crystal, case, theory, remark, stable defect charge from VBM to CBM of amorphous In2O3 [e]
H interstitial near the amorphous HfO2/amorphous In2O3 interface, "on the a-In2O3 side, 0.9 Å from interface 1, bonds: 1 O at charge +1, 2 In at charge -1", DFT (r2SCAN), one site in one model; shallow levels aren't counted, 1